Simulation summary

When titanium diffusion via vacancies in trigonal tantalum heminitride in P-31m (on Ta's site, paired with a vacancy of Ta, rich limits set by the pure elements or spontaneous vacancies, ignoring other compounds) is calculated with PBEsol on r2SCAN geometries (remark: the same calculation in r2SCAN missed its lab check; diffusion in real samples may be far faster), the activation energy of diffusion with equilibrium vacancies (Ta-rich) is 6.33 eV and the activation energy of diffusion with equilibrium vacancies (N-rich) is 4.74 eV.
We ran optB86b-vdW on r2SCAN geometries on cobalt diffusion via vacancies in hexagonal tungsten monocarbide in P-6m2 (on C's site, paired with a vacancy of C, rich limits set by the pure elements or spontaneous vacancies, ignoring other compounds) (remark: the same calculation in r2SCAN missed its lab check; diffusion in real samples may be far faster) and found that its activation energy of diffusion with equilibrium vacancies (W-rich) is 4.38 eV and its activation energy of diffusion with equilibrium vacancies (C-rich) is 4.87 eV.
When W migration by the vacancy mechanism in Re in P63/mmc (on Re's site, paired with a vacancy of Re) is calculated with DFT (r2SCAN) (remark: this method missed its lab check on differences between solutes), the activation energy of diffusion with equilibrium vacancies is 4.81 eV and the activation energy of diffusion at a fixed vacancy concentration is 1.56 eV.
We ran optB86b-vdW on r2SCAN geometries on platinum diffusion via vacancies in hexagonal pentatitanium trisilicide in P6_3/mcm (on Ti's site, paired with a vacancy of Ti, rich limits set by the pure elements or spontaneous vacancies, ignoring other compounds) (remark: the same calculation in r2SCAN missed its lab check; a lower electronic state may exist; diffusion in real samples may be far faster) and found that its activation energy of diffusion with equilibrium vacancies (Ti-rich) is 5.04 eV and its activation energy of diffusion with equilibrium vacancies (Si-rich) is 3.80 eV.
We ran RPBE on r2SCAN geometries on rhodium vacancy migration in cubic elemental rhodium in Fm-3m (self-diffusion) and found that its activation energy of diffusion with equilibrium vacancies is 3.49 eV.
When Ru migration by the vacancy mechanism in Ti2N in P42/mnm (on Ti's site, paired with a vacancy of Ti, rich limits set by the pure elements or spontaneous vacancies, ignoring other compounds) is calculated with RPBE on r2SCAN geometries (remark: the same calculation in r2SCAN missed its lab check; diffusion in real samples may be far faster), the activation energy of diffusion with equilibrium vacancies (Ti-rich) is 5.62 eV and the activation energy of diffusion with equilibrium vacancies (N-rich) is 3.85 eV.
We ran RPBE on r2SCAN geometries on diffusion of nitrogen-site gold via nitrogen vacancies in tetragonal TiAlN2 in I4_1/amd (an ordered alloy) (remark: the same calculation in r2SCAN missed its lab check; diffusion in real samples may be far faster) and found that its activation energy of diffusion with equilibrium vacancies (against N2) is 5.37 eV.
When cobalt diffusion via vacancies in orthorhombic titanium disilicide in Fddd (on Ti's site, paired with a vacancy of Ti, axes a < b < c, rich limits set by the pure elements or spontaneous vacancies, ignoring other compounds) is calculated with optB86b-vdW on r2SCAN geometries (remark: the same calculation in r2SCAN missed its lab check; a structure wasn't relaxed in its final electronic state; an upper bound; diffusion in real samples may be far faster), the activation energy of diffusion with equilibrium vacancies (Ti-rich) is 7.59 eV and the activation energy of diffusion with equilibrium vacancies (Si-rich) is 5.94 eV.
We ran PBEsol on r2SCAN geometries on molybdenum diffusion via vacancies in cubic cobalt disilicide in Fm-3m (on Co's site, paired with a vacancy of Co, rich limits set by the pure elements or spontaneous vacancies, ignoring other compounds) (remark: the same calculation in r2SCAN missed its lab check; a structure wasn't relaxed in its final electronic state; an upper bound; diffusion in real samples may be far faster) and found that its activation energy of diffusion with equilibrium vacancies (Co-rich) is 3.79 eV and its activation energy of diffusion with equilibrium vacancies (Si-rich) is 2.06 eV.
When molybdenum diffusion via vacancies in hexagonal zirconium boride in P6/mmm (on Zr's site, paired with a vacancy of Zr, rich limits set by the pure elements or spontaneous vacancies, ignoring other compounds) is calculated with DFT (r2SCAN) (remark: this method missed its lab check; may not be converged with the cell's size; diffusion in real samples may be far faster), the activation energy of diffusion with equilibrium vacancies (Zr-rich) is 10.95 eV and the activation energy of diffusion with equilibrium vacancies (B-rich) is 7.75 eV.
When Hf migration by the vacancy mechanism in NiAl in Pm-3m (on Al's site, paired with a vacancy of Al, rich limits set by the pure elements or spontaneous vacancies, ignoring other compounds) is calculated with RPBE on r2SCAN geometries (remark: the same calculation in r2SCAN missed its lab check; an upper bound; diffusion in real samples may be far faster), the activation energy of diffusion with equilibrium vacancies (Ni-rich) is 2.28 eV and the activation energy of diffusion with equilibrium vacancies (Al-rich) is 3.32 eV.
We ran PBEsol on r2SCAN geometries on lanthanum diffusion via vacancies in cubic scandium trialuminide in Pm-3m (on Al's site, paired with a vacancy of Al, rich limits set by the pure elements or spontaneous vacancies, ignoring other compounds) (remark: the same calculation in r2SCAN missed its lab check; diffusion in real samples may be far faster) and found that its activation energy of diffusion with equilibrium vacancies (Al-rich) is 2.37 eV and its activation energy of diffusion with equilibrium vacancies (Sc-rich) is 1.74 eV.
When manganese diffusion via vacancies in cubic zirconium(III) nitride in Fm-3m (on N's site, paired with a vacancy of N, rich limits set by the pure elements or spontaneous vacancies, ignoring other compounds) is calculated with DFT (r2SCAN) (remark: this method missed its lab check; diffusion in real samples may be far faster), the activation energy of diffusion with equilibrium vacancies (Zr-rich) is 2.48 eV and the activation energy of diffusion with equilibrium vacancies (N-rich) is 4.70 eV.
We ran RPBE on r2SCAN geometries on Zn migration by the vacancy mechanism in CuAl2 in I4/mcm (on Al's site, paired with a vacancy of Al, rich limits set by the pure elements or spontaneous vacancies, ignoring other compounds) (remark: the same calculation in r2SCAN missed its lab check; diffusion in real samples may be far faster) and found that its activation energy of diffusion with equilibrium vacancies (Cu-rich) is 1.56 eV and its activation energy of diffusion with equilibrium vacancies (Al-rich) is 1.78 eV.
When niobium vacancy migration in cubic columbium carbide in Fm-3m (self-diffusion, rich limits set by the pure elements or spontaneous vacancies, ignoring other compounds) is calculated with DFT (r2SCAN) (remark: this method missed its lab check; diffusion in real samples may be far faster), the activation energy of diffusion with equilibrium vacancies (Nb-rich) is 8.06 eV and the activation energy of diffusion with equilibrium vacancies (C-rich) is 7.99 eV.
When Si migration by the vacancy mechanism in TiAl3 in I4/mmm (on Al's site, paired with a vacancy of Al, rich limits set by the pure elements or spontaneous vacancies, ignoring other compounds) is calculated with RPBE on r2SCAN geometries (remark: the same calculation in r2SCAN missed its lab check; an upper bound; diffusion in real samples may be far faster), the activation energy of diffusion with equilibrium vacancies (Ti-rich) is 2.62 eV and the activation energy of diffusion with equilibrium vacancies (Al-rich) is 3.14 eV.